Calculations on Zr4C2SbS (P-6m2) with vdW-DF yield a ΔEf of -1.17 eV per atom.

With PET-MAD-S 1.6 (machine-learned potential), we obtain for Sn2ZnSb2 (P3m1) a ΔEf of 0.13 eV per atom.

With SevenNet-0 (machine-learned potential), we obtain for V2CuGe (Ama2) a ΔEf of -0.09 eV per atom.

With r²SCAN, we obtain for BaMg2LaFe (Imma) (C2/m-ordered) a ΔEf of 0.24 eV per atom.

With r2SCAN+rVV10, we obtain for CoTi2Si2 (C2/m) (remark: doubtful: it includes the strain energy of another functional's geometry) a ΔEf of -0.78 eV per atom.

With DFT-LDA, we obtain for K2AgMnBr6 (C2/m) (ferromagnetic configuration) (remark: doubtful: it includes the strain energy of another functional's geometry) a ΔEf of -1.23 eV per atom.

Calculations on Ni5Al6 (Immm) with HSE (remark: doubtful: it includes the strain energy of another functional's geometry) yield a ΔEf of -0.69 eV per atom.

Calculations on YbH4N2 (I41/amd) with SCAN (remark: doubtful: it includes the strain energy of another functional's geometry) yield a ΔEf of -0.78 eV per atom.